* intermetallic Sr3Pd2Cu (Pnma): r²SCAN E_form -0.43 eV atom⁻¹